Calculated properties

- hexagonal As<sub>2</sub>NiTi<sub>6</sub> (P-62m): PET-OMat-S (machine-learned potential) frequency of the lowest Γ-point optical mode (negative values denote imaginary frequencies) 138.8 cm-1
- HfTaCu (P4/nmm): GGA-PBEsol frequency of the lowest Γ-point optical mode (negative values denote imaginary frequencies) 71.88 cm-1
- rhombohedral Cd<sub>2</sub>SSe<sub>4</sub>Zn<sub>3</sub> (R3m), ε<sub>biax</sub> = -4.5% in the (11-20) plane, all other strains zero: r2SCAN meta-GGA frequency of the lowest Γ-point optical mode (negative values denote imaginary frequencies) 18.77 cm-1
- φ-AgIn<sub>2</sub>: HSE12 frequency of the lowest Γ-point optical mode (negative values denote imaginary frequencies) 52.94 cm-1
- tetragonal Pd<sub>4</sub>Ti (I4/m): MACE-MPA-0 (machine-learned potential) frequency of the lowest Γ-point optical mode (negative values denote imaginary frequencies) 106.5 cm-1
- rhombohedral CdS<sub>4</sub>Zn<sub>3</sub> (R3m): r2SCAN meta-GGA frequency of the lowest Γ-point optical mode (negative values denote imaginary frequencies) 41.25 cm-1, mean electronic dielectric constant ε<sub>∞</sub> 5.455, long-wavelength refractive index n<sub>∞</sub> averaged over polarisation directions 2.336, birefringence Δn (n<sub>e</sub> − n<sub>o</sub>) 0.041
- tetragonal IrNiSb (P4/nmm): GGA-PBEsol frequency of the lowest Γ-point optical mode (negative values denote imaginary frequencies) 53.47 cm-1
- hexagonal C<sub>2</sub>HfSi (P6<sub>3</sub>mc), P = 2.5 GPa: GGA-PBEsol frequency of the lowest Γ-point optical mode (negative values denote imaginary frequencies) 42.12 cm-1
- ε-InSe: PET-OMAD-S+D3(BJ) (machine-learned potential) frequency of the lowest Γ-point optical mode (negative values denote imaginary frequencies) 24.01 cm-1
- hexagonal Al<sub>5</sub>C<sub>3</sub>N (P6<sub>3</sub>mc), under biaxial strain of -3% in the (10-10) plane: GGA-PBEsol frequency of the lowest Γ-point optical mode (negative values denote imaginary frequencies) 80.39 cm-1
- Y6WO12 (R-3), +3% biaxial strain in the (11-20) plane: GGA-PBEsol frequency of the lowest Γ-point optical mode (negative values denote imaginary frequencies) 97.18 cm-1, mean electronic dielectric constant ε<sub>∞</sub> 4.570, long-wavelength refractive index n<sub>∞</sub> averaged over polarisation directions 2.138
- monoclinic Ge<sub>3</sub>Si<sub>3</sub>Sn<sub>2</sub> (Pm), +2% strain along the [001] axis, no transverse cell relaxation: GFN1-xTB (tight binding) frequency of the lowest Γ-point optical mode (negative values denote imaginary frequencies) 36.75 cm-1